Computed values

According to PET-OMat-S (machine-learned potential), NbFeP (Pnma) has a formation energy from the elements of -0.9 eV/atom.

According to SCAN+rVV10, Ir₂AgPt₃Ni₂Al₈ (Amm2) (remark: doubtful: it includes the strain energy of another functional's geometry) has a formation energy from the elements of -0.9 eV/atom.

According to DFT-PBEsol, Zr₈Ir₃Rh₃Co₂ (Cm) has a formation energy from the elements of -0.7 eV/atom.

At the DFT (r2SCAN) level, Ti2NbAl9 (Immm) shows a formation energy from the elements of -0.5 eV/atom.

According to r2SCAN-L, Cs₂PbGe₂Te₄ (C2/m) (remark: doubtful: it includes the strain energy of another functional's geometry) has a formation energy from the elements of -0.6 eV/atom.

According to PET-OMat-S (machine-learned potential), Na₄C₄P₃N (Fmm2) has a formation energy from the elements of 0.4 eV/atom.

At the SevenNet-l3i5 (machine-learned potential) level, Ba2CaB2S6 (C2/m) shows a formation energy from the elements of -1.4 eV/atom.

At the DFT-PBEsol level, InGa₃N₂As₂ (R3m) shows a formation energy from the elements of 0.0 eV/atom.

According to DFT-PBEsol, MoNbAs₃ (C2/m) has a formation energy from the elements of -0.4 eV/atom.

According to DFT-PBEsol, Ga₂Sn₂Bi (P4/mbm) has a formation energy from the elements of 0.0 eV/atom.

At the PET-OMat-S (machine-learned potential) level, Ag₇Sn₃ (C2/m) shows a formation energy from the elements of 0.0 eV/atom.

According to r2SCAN+SOC, Cu₂CdGeS₃Te (Cm) (remark: doubtful: it includes the strain energy of another functional's geometry) has a formation energy from the elements of -0.4 eV/atom.